Calculated properties

Ga₂O₃ in the amorphous state, O atom (of a hydroxyl; neighbours Ga at 1.85 Å (which has 4 O), Ga at 1.94 Å (5 O); H at 1.008 Å; 1.01 Å from the defect) at interstitial H (charge +1; as a hydroxyl; nearest metals Ga at 2.2 Å, Ga at 2.3 Å, Ga at 2.6 Å, Ga at 2.9 Å and Ga at 2.9 Å)
functional: r²SCAN
remark: such values missed their lab check; a learned potential made the glass; includes a lasting rearrangement of the glass
quadrupole coupling C_Q of ¹⁷O: 4.69 MHz
field-gradient asymmetry η: 0.61

splitting of chemisorbed Mo(OH)Cl₄ into adsorbed MoOCl₄ and a hydrogen adatom on Si-terminated Mo₃Si(110)
functional: RPBE//rev-vdW-DF2
activation barrier from the adsorbed reactant: 1.21 eV

Tc–Tc pair (neutral atoms, isolated), lowest-energy state found, with respect to the isolated atoms
functional: scalar-relativistic LDA
remark: not checked against measurements
interaction energy (0.7 Å apart): 887.9 eV
interaction energy (0.8 Å apart): 518.3 eV
interaction energy (0.9 Å apart): 299.4 eV
interaction energy (1 Å apart): 174.0 eV
interaction energy (1.1 Å apart): 101.0 eV
interaction energy (1.2 Å apart): 57.04 eV

InGaZnO₄ (amorphous, 6.9 surface OH per nm²), Cl atom (in Cl2Hf; bonded to Hf; one of 2 alike) of the adsorbed product of the step O-H* + O-HfCl3* → (O)2HfCl2* + HCl (earlier: HfCl4 binds at O-H and loses Cl as HCl), θ = 0.86 nm⁻²
functional: r2SCAN ΔSCF on r2SCAN+rVV10 geometries
remark: its lab check passed, but had no case like this; one small patch, and a learned potential made the glass; the surface is metastable, as it has a lower form; the product may have lower forms
core-level Cl 2p3/2 binding energy (from the vacuum level of the adsorbate-free surface, calibrated to one measured line): 203.53 eV

gaseous PtS, name: platinum monosulfide
functional: ωB97M-V without VV10//ωB97X-D3(BJ)
dipole moment: 2.11 D

the gas-phase reaction AsMe2(NEt2) → AsMe2 + NEt2
functional: CCSD(T)//PBE0-D3(BJ)
remark: not checked against measurements
bond dissociation enthalpy at 298 K: 238.3 kJ/mol

reaction HI* → H* + I* on Al/Ni-terminated NiAl(110) precovered with 10.7 O per nm², 0.94 nm² surface supercell
functional: optB88-vdW//rev-vdW-DF2
remark: the same calculation in rev-vdW-DF2 missed its lab check on clean surfaces' barriers; the surface itself rearranges; the saddle is mainly another motion than the bond's breaking
reverse activation barrier from the separately adsorbed products: 1.41 eV

gaseous Ru(OH)3, name: trihydroxoruthenium
functional: B2GP-PLYP-D3(BJ)//ωB97X-D3(BJ)
electronic energy of the quartet relative to the doublet: 0.44 eV

one Cr atom on an ideal, vacancy-free hexagonal bilayer SiO₂ film (free-standing)
functional: r2SCAN+rVV10
remark: this method missed its lab check
binding energy (at its deepest site, against the free atom, positive if bound): 0.17 eV
energy relative to the free atom (at the transition state for passing through): 0.46 eV
energy relative to bulk Cr (at its deepest site): 3.58 eV
energy relative to bulk Cr (at the transition state for passing through): 4.21 eV

reaction Al(CH3CH(CH2)CH3)(acac)* → Al(acac)* + CH3CH(CH2)CH3* on Al-terminated θ-CuAl2(001), acac: acetylacetonate
functional: r2SCAN+rVV10//rev-vdW-DF2
remark: the same calculation in rev-vdW-DF2 missed its lab check
activation barrier from the adsorbed reactant: 1.50 eV

a-Al₂O₃ with an OH site density of 7.2 sites/nm², reaction PCl3 → PCl2(HO)* + Cl* (in which its P-Cl bond parts, with what it took from the surface in brackets), 1.11 nm² surface unit cell
functional: r2SCAN+rVV10
remark: not checked against measurements; a product has no bond to the surface, and might desorb; one patch of a glass that a learned potential made; the slab has a lower form
reaction energy (from the separated reactants to the adsorbed products, with the surface annealed): -1.32 eV

Pca2_1 Hf₀.₅Zr₀.₅O₂ (011) slab in vacuum (8 cation layers), spontaneous polarization along c, Hf/Zr/Hf/Zr plane sequence, 1 NH₂⁻/37 Å² added to the + face, 1 H⁺/37 Å² to the − face
functional: LDA on r2SCAN+rVV10 geometries
remark: not checked against measurements
surface energy (mean of both faces, relative to the crystal and free NH3 at 0 K): 1.4 J/m²
energy relative to the bulk monoclinic (P21/c) phase and free NH3 at 0 K: 446.8 meV per cation
energy of the crystal that it was cut from relative to the bulk monoclinic (P21/c) phase: 43.3 meV per cation

Mo/1H-WSe₂ free-standing monolayer with two adjacent top-face Se monovacancies (one Mo atom), where the adatom comes to rest after approaching the upper face
functional: r2SCAN+rVV10
remark: this method missed its lab check
height above the sheet's mid-plane: 1.77 Å

polar orthorhombic (Pca21) HfO2 with Ce on 3.12% of the cation sites, stress-free, one quasi-random Hf31CeO64 cell, lowest unconstrained path found for polarization reversal in 32 formula units
functional: r²SCAN
remark: not checked against measurements
switching barrier: 65.5 meV per formula unit

the Σ3 (22-1)/(001)[1-10] asymmetric tilt grain boundary in rock-salt TiC
functional: RPBE
remark: not checked against measurements
work of separation: 2.73 J/m²

an isolated pair of neutral Zr and Pb atoms, lowest electronic state found, head-on collision, by centre-of-mass energy
functional: scalar-relativistic r2SCAN
remark: not checked against measurements; r2SCAN's free Zr atom has a configuration that isn't the lowest in CCSD(T); lacks spin-orbit coupling, which matters here
distance of closest approach (at 1 eV): 2.160 Å
distance of closest approach (at 3 eV): 2.045 Å
distance of closest approach (at 10 eV): 1.824 Å
distance of closest approach (at 30 eV): 1.568 Å
distance of closest approach (at 100 eV): 1.260 Å